Computed values

Y2Co2In in Immm, orthorhombic, constrained to the Y2Ir2In lattice by HISS → net spin moment 0.52 μ_B/atom
Nb2W2CN3 in Pmm2, orthorhombic, constrained to the V2W2CN3 lattice by HSE03 → DOS near EF (about ±0.2 eV) 0.213 states/eV per atom